K2Ca2BiAs (P4mm, #99), ε_biax = +1.5% in the (001) plane / r2SCAN / lowest optical phonon at the zone centre (negative if imaginary) 40.49 cm⁻¹ / mean electronic relative permittivity 5.775 / long-wavelength refractive index (mean over directions) 2.403